Calculated properties

We ran r2SCAN+rVV10 on a free-standing (100) film of 8 cation layers cut from tetragonal (P42/nmc) Hf0.5Zr0.5O2 (indexed on a 3.6 × 3.6 × 5.2 Å cell, Hf and Zr in alternate planes, with 1 × (3 O replaced by 2 N) on each face per 37 Å² cell) (remark: not checked against measurements; it may have no barrier to the lower form; only metastable) and found that its surface stress along the 5.18 Å cell edge (tensile positive) is -2.12 N/m, its tension-positive surface stress at right angles to the cell's 5.18 Å side is 4.31 N/m and its unsigned shear surface stress along the cell's 5.18 Å side is 0.20 N/m.